Calculated properties

## Cs3Re2SF10 (space group I4/mmm)
DFT (r2SCAN) results
bulk modulus: 18 GPa

## Sc4InGa3 (space group Pmm2)
DFT (r2SCAN) results
(ρλ)_max (worst transport axis): 28.0 ×10⁻¹⁶ Ω m²
spin polarization of the current: 21 %

## CsTl(BH4)2 (space group R-3m)
DFT (r2SCAN) results
computed SOC-corrected minimum direct gap: 4.57 eV

## Sr2Pt7In12 (space group P-6)
DFT (r2SCAN) results
Fermi-level DOS including spin-orbit effects: 0.33 per eV per atom